With BLYP+U, we obtain for Ca4 Hg1 Mn1 O6 in C2/m a calculated band gap of 0.85 eV.

With DFT (r2SCAN), we obtain for substitutional Ga on the Si site in Au6 La1 Si2 in P4/mmm (1 out of 8) a density of states within about 0.4 eV of the Fermi energy of 0.334 states/eV per atom.